DFT results

Crystal  Symmetry  System  Method  Result
NaCu15Al16Se24S8  P1, #1  -  B3LYP  volume 22 Å³ per atom
Tb4P3S  I4/mmm, #139  -  r2SCAN+rVV10  shear modulus 69 GPa; Young's modulus 167 GPa
Y4AsS3  I4/mmm, #139  -  DFT (r2SCAN)  magnetic moment 0.0 μB per atom
Nb2V2C3  C2/m, #12  dilute Ru solute  DFT (r2SCAN)  heat of solution of Ru 1.21 eV; heat of solution of Ru at saturation 1.68 eV; change of volume by one atom of Ru 1.0 Å³
Bi2WO6  Pca21  -  hybrid DFT (HSE06)  calculated least direct gap 3.37 eV; calculated band gap with spin-orbit coupling 3.35 eV
SrCa4O5  R-3m, #166  -  DFT (r2SCAN)  volume 14 Å³ per atom
NbSe5  C2/m, #12  -  rev-vdW-DF2  density 6.00 g/cm³; energy above competing phases 55 meV/atom; states at Fermi level 0.33 per eV per atom
LaAgOTe  P4/nmm, #129  -  r2SCAN+rVV10  magnetic moment 0.0 μB per atom
LaAu4Zn6  P-6m2, #187  -  DFT (r2SCAN)  density 11.06 g/cm³; energy above competing phases 10 meV/atom; cohesive energy 2.81 eV/atom; states at Fermi level 0.41 per eV per atom
monoclinic strontium metaniobate  -  gap: HSE06, wavelength: 589, thickness: 500  r2SCAN with independent particles and HSE06's gap, at long wavelengths  long-wave refractive index by independent particles 2.13; long-wave birefringence by independent particles 0.103
Pb3GeO5  P21, #4  -  DFT (r2SCAN)  calculated least direct gap 2.83 eV
Ba5Au2O8  I4/mmm, #139  -  hybrid DFT (HSE06)  magnetic moment 0.0 μB per atom
Bi4HgSe7  C2/m, #12  -  hybrid DFT (HSE06)  calculated least direct gap 1.05 eV; calculated band gap with spin-orbit coupling 0.39 eV
SbSe2  C2/m, #12  -  r2SCAN+D4  barrier to sliding 1.93 meV/Å²; barrier to sliding, at the harder gap if there are two 1.93 meV/Å²
CsCuHfTe3  P21/m, #11  -  r2SCAN+rVV10  magnetic moment 0.0 μB per atom
BaMg6Ag4(20-21) slab  P-6m2, #187  -  DFT (r2SCAN)  surface energy 0.7 J/m²